a Nb₁₀LiO₁₈(010) slab [P2₁/c] (outermost layer half a layer of O, subsurface Nb, 2 Nb, 2 Nb, LiO₈, 2 Nb, 2 Nb, Nb, 10 O and Nb) was studied in r2SCAN meta-GGA, where its specific surface energy equals 1.32 J m-2.